- initially bare Al(110), then modified (added O: 1.1 per nm²), recoil ejection of O from the surface, kick along the outward normal to the O atom, which has 3 O-Al bonds to the surface and is outermost, 0.90 nm² cell at 0 K, one trajectory after a recoil of 9.075 eV: r²SCAN molecular dynamics magnetic moment within the O's atomic spheres (at 5.24 fs) 0.00 μB, magnetic moment within the O's atomic spheres (at 10.98 fs) 0.00 μB, magnetic moment within the O's atomic spheres (at 16.57 fs) 0.00 μB, magnetic moment within the O's atomic spheres (at 24.68 fs) 0.93 μB, magnetic moment within the O's atomic spheres (at 34.31 fs) 1.06 μB, magnetic moment within the O's atomic spheres (at 47.81 fs) 1.18 μB
- clean IrO2(110), recoil ejection of O from the surface, 5.914 eV primary knock-on atom O in the topmost position, 2 O–Ir bonds to the slab, directed along the normal toward vacuum, 1.20 nm² cell, 0 K, one simulation: r²SCAN molecular dynamics magnetic moment within the O's atomic spheres (at 6.71 fs) 0.48 μB, magnetic moment within the O's atomic spheres (at 15.31 fs) 0.95 μB, magnetic moment within the O's atomic spheres (at 27.45 fs) 1.23 μB, magnetic moment within the O's atomic spheres (at 41.66 fs) 1.39 μB, magnetic moment within the O's atomic spheres (at 65.66 fs) 1.49 μB